Q: What does PBEsol on HSE06 geometries give for an interstitial Al atom (Al_i) in silicon (charge +2, spin 1/2, about Td symmetry, nucleus: Si with 4 Si at 2.35 to 2.36 Å, 4.85 Å from the atom with the most spin, mean of 4 alike) (remark: another electronic state than HSE06's; not a gapped ground state in this method; the isotropic part lacks core polarization)?
A: The isotropic ²⁹Si hyperfine coupling a is -0.12 MHz and the axial ²⁹Si hyperfine coupling b (A∥ = a + 2b) is 0.10 MHz.

Q: What does PBEsol on HSE06 geometries give for interstitial C (C_i) in 4H-silicon carbide (4H polytype, charge +1, spin 1/2, about C1 symmetry, nucleus: Si with 4 C at 1.83 to 1.87 Å, 1.83 Å from the atom with the most spin) (remark: the isotropic part lacks core polarization)?
A: The isotropic ²⁹Si hyperfine coupling a is -22.4 MHz and the axial ²⁹Si hyperfine coupling b (A∥ = a + 2b) is -2.99 MHz.

Q: What does PBEsol on HSE06 geometries give for a Sc substitutional on Si (ScSi) in alpha-quartz silica in No. 154 (charge +1, spin 1, about C1 symmetry, nucleus: Si with 4 O at 1.59 to 1.67 Å, 3.96 Å from the atom with the most spin) (remark: a lower, rearranged state exists; the isotropic part lacks core polarization)?
A: The isotropic ²⁹Si hyperfine coupling a is 13.4 MHz and the axial ²⁹Si hyperfine coupling b (A∥ = a + 2b) is -0.45 MHz.

Task: estimate the DD-PBE0 on HSE06 geometries result for the P–P complex (PSi–PSi) in beta-silicon nitride (charge -1, spin 1/2, about C1 symmetry, nucleus: Si with 4 N at 1.73 to 1.76 Å, 2.99 Å from the atom with the most spin) (remark: this charge is never the stable one; the isotropic part lacks core polarization).
Answer: isotropic ²⁹Si hyperfine coupling a -33.8 MHz and axial ²⁹Si hyperfine coupling b (A∥ = a + 2b) -1.64 MHz